At the PBE level, In₃PAsSb (112̄0) [P3m1] (8.9 Å thick layer) shows an EA of 4.03 eV.
At the LDA level, the (110) surface of clausthalite (lead(II) selenide) (8.7 Å thick layer) shows an EA of 3.91 eV. Experimentally, PbSe (Fm-3m) has an electron affinity of 4.2 eV.
At the PBE+D4 level, 4H-carborundum (101̄0) (H-terminated 8.0 Å slab) shows an EA of 2.05 eV.
At the HSE06 level, a (010) film of SrCl₂ (strontium dichloride) (ca. 13 Å thick, outermost chlorine exchanged for fluorine) shows an EA of 1.18 eV.
At the PBE level, orthorhombic perovskite strontium zirconium oxide (100) [Pnma] (8.8 Å thick layer) shows an EA of 2.21 eV.
According to r2SCAN+D4, a sheet of In₆Te₃SeS₂ (remark: doubtful) has an EA of 4.22 eV.
At the HSE06@PBE level, the (010) surface of CaF2 [Pnma] (5.5 Å film) shows an EA of 1.45 eV.
At the PBE level, the (11-20) surface of ZnGeN2 [R3m] (8.1 Å film) shows an EA of 5.07 eV.
At the LDA level, GaCaGeH (112̄0) [P3m1] (10.4 Å thick layer) shows an EA of 3.75 eV.
According to r2SCAN, tetragonal germanium oxide (100) (6.7 Å thick layer) has an EA of 6.25 eV.
At the HSE06@PBE level, AlIn₂P₃ (010) [Cc] (12.2 Å thick layer) shows an EA of 3.93 eV.
At the PBEsol level, beta-YDS (110) [C2/m] (10.7 Å thick layer) shows an EA of 2.07 eV.
According to r2SCAN, the (010) surface of InGa2As3 [Cmc21] (3.5 Å film) has an EA of 3.43 eV.
According to HSEsol, Al₃PAs₂ (112̄0) [P3m1] (4.0 Å thick layer) has an EA of 3.50 eV.
According to optB88-vdW, In₂BrI (110) [Amm2] (9.8 Å thick layer) has an EA of 3.31 eV.
According to PBE, the (001) surface of LiScTe4 [P21/c] (13.9 Å film) has an EA of 4.29 eV.
At the PBEsol level, LiNa₅C₆ (010) [Imm2] (18.2 Å thick layer) shows an EA of 1.50 eV.
According to HSE06@PBE, a sheet of BiSbI₆ [P312] (number of layers: 1) has an EA of 3.69 eV.
According to rev-vdW-DF2, a sheet of Sb4S3Se3 [Pmc21] (2 layers) (remark: doubtful) has an EA of 4.66 eV.
According to HSE06@PBE, Cd₃SSeTe (100) [Imm2] (4.4 Å thick layer) has an EA of 3.55 eV.
According to vdW-DF-C09, Si₂CGe (110) [Pmn2₁] (12.7 Å thick layer) has an EA of 4.47 eV.
According to HSE06@PBE, a sheet of YCl3 [C2/m] (1 layer) has an EA of 2.75 eV.
At the PBE+D3+SOC level, a sheet of SnGeSe₂S₂ shows an EA of 5.51 eV.
According to PBE+D3(BJ), In₂NAs (112̄0) [P3m1] (5.8 Å thick layer) has an EA of 4.56 eV.